Simulation summary

1. monoclinic HfO2 (space group P2_1/c, #14), Co(Hf) center, defect conc. 1E20/cm3, q = -2, 3 unpaired e⁻, directional avg., excl. free-carrier scattering: PBEsol (partly with r2SCAN force constants) + T-matrix and Boltzmann transport (remark: the same calculation in r2SCAN missed its lab check on dopants that give free carriers; leaves out scattering by the defect's spin or reorientation; the host's anharmonic force constants fit less well than usual) lattice thermal conductivity at 300 K (with only the defect's mass change) 12.5 W/(m K)